Calculations on CuAu-ordered In0.5Ga0.5Sb with LDA yield an incompressibility of 50 GPa.
With LDA, we obtain for Janus PtSSe (space group P3m1) an incompressibility of 82 GPa.
With PET-OMAD-S (machine-learned potential), we obtain for Mg4HfSnSi2N8 (space group P1, no. 1) an incompressibility of 142 GPa.
With rVV10, we obtain for Sn3BrI5 (space group P3m1) (on the lattice of Ge3BrI5) an incompressibility of 34 GPa.
With rigid-ion Morse (force field), we obtain for MgZn5O6 (space group Cm, no. 8) an incompressibility of 145 GPa.
Calculations on Li6NiPb2 (space group P-62m, no. 189) with MACE-MPA-0 (machine-learned potential) yield an incompressibility of 28 GPa.
With MACE-MPA-0 (machine-learned potential), we obtain for FePtNi6 (space group P4/mmm, no. 123) an incompressibility of 212 GPa.
Calculations on HfZrTi2Cr8 (space group P3m1, no. 156) with PET-OMat-S (machine-learned potential) yield an incompressibility of 182 GPa.
Calculations on TiNi3GeSi3 (space group Pm) with PET-OMat-S (machine-learned potential) (remark: doubtful: it relaxed to a cell whose proportions differ from the given one's by over 8%) yield an incompressibility of 130 GPa.
With PBEsol, we obtain for ordered Sc0.5Al0.5N (space group R-3m, no. 166) an incompressibility of 233 GPa.
With PET-OMAD-S (machine-learned potential), we obtain for InBPSb (space group R3m, no. 160) an incompressibility of 74 GPa.
Calculations on Ga5AlN6 (space group Cm, no. 8) with SevenNet-l3i5 (machine-learned potential) yield an incompressibility of 176 GPa.